Computed values

Calculations on the reactant-complex minimum on the gas-phase potential energy surface for the oxidative addition Co(CO)2(NO) + HI → CoHI(CO)2(NO) (singlet state) with PBE0-D3(BJ)//ωB97X-D3(BJ) (remark: not checked against measurements; spin-contaminated) yield a ΔH_298 with respect to the isolated reactants of -51.8 kJ/mol.
Calculations on Sb on Zn's site in wurtzite ZnO in P63mc (charge +1, no free-carrier scattering, averaged over directions) with r2SCAN + T-matrix and Boltzmann transport (remark: this method missed its lab check on dopants that give free carriers; the defect's scattering is probably a little low) yield a phonon thermal conductivity at 300 K and a defect density of 1 × 10¹⁷ cm⁻³ of 47.9 W/(m K), a lattice thermal conductivity (LTC) with 1 × 10^18 defects/cm^3 at T = 300 K of 46.4 W/(m K), a lattice heat conductivity for 1 × 10¹⁹ defects per cubic centimeter at 300 K of 39.0 W/(m K), a lattice thermal conductivity at 300 K for a defect concentration of 1 × 10²⁰ cm⁻³ of 22.1 W/(m K) and a lattice thermal conductivity at 300 K for a defect concentration of 1 × 10²¹ cm⁻³ of 6.68 W/(m K).
With rev-vdW-DF2, we obtain for the reaction Mo(CH2CHCH2)Cp(CO)2(g) + 1/3 CH3OH(g) → Mo(s) + 8/3 CH2CCH2(g) + 1/3 HCHO(g) + 2 CO(g) (remark: this method missed its lab check, putting depositions too far uphill) a ΔE_elec of reaction of 5.95 eV, a free energy of reaction, ΔGr, at 200 °C and a partial pressure of 1 bar for each gas of 2.64 eV, a free energy of reaction, ΔGr, at 300 °C and a partial pressure of 1 bar for each gas of 2.03 eV and a free energy of reaction, ΔGr, at 400 °C and a partial pressure of 1 bar for each gas of 1.42 eV.
Calculations on the gas-phase dissociative electron attachment e⁻ + Mo(NtBu)2H → Mo(NtBu)2⁻ + H with B2GP-PLYP-D3(BJ)//ωB97X-D3(BJ) (remark: not checked against measurements) yield a reaction threshold energy from thermochemistry at 0 K of 2.09 eV.
Calculations on Zr in place of Hf at the head-to-tail 90° domain wall on (011) in polar orthorhombic (Pca21) HfO2 (a twin that exchanges b and c, by the operation (a,c,b), charge 0, defect at (0, 0, 0) of the non-polar parent's cell, one defect per 74 Å² of wall) with r2SCAN on r2SCAN+rVV10 geometries (remark: not checked against measurements) yield a defect-to-DW binding energy (positive means attraction) of -0.001 eV and an abs(ΔE) between the two domains of 0.001 eV.
With ωB97M-V//ωB97X-D3(BJ), we obtain for gaseous WCl4(OH) (name: tetrachloro(hydroxo)tungsten) a weight of W-centered 5d orbitals in the vertical-ionization hole orbital of 61 %, a weight of Cl-centered 3p orbitals in the vertical-ionization hole orbital of 36 % and a r_rms of the orbital vacated on vertical ionisation of 1.8 angstrom.
Calculations on Nb5B6 in Cmmm with rev-vdW-DF2 yield a top of the phonon spectrum, neglecting LO/TO splitting of 746 cm⁻¹, a phonon zero-point energy of 0.076 eV atom⁻¹ and a molar vibrational entropy at 298 K (per mole of formula units) of 165.3 J/(mol K).
With HSE06, we obtain for a Si monovacancy in quartz (silica) in P3221, trigonal (charge -1, spin 1/2, about C1 symmetry, nucleus: O with 2 Si at 1.61 Å, 2.5 Å from the atom with the most spin) (remark: this charge is never the stable one) a ¹⁷O HFC principal value Aii (lowest in magnitude) of -11.2 MHz, an oxygen-17 hyperfine interaction tensor eigenvalue with the middle absolute value of -11.4 MHz, a largest-magnitude principal value of the ¹⁷O hyperfine tensor of -34.7 MHz and an A_iso^core(¹⁷O) of 5.88 MHz.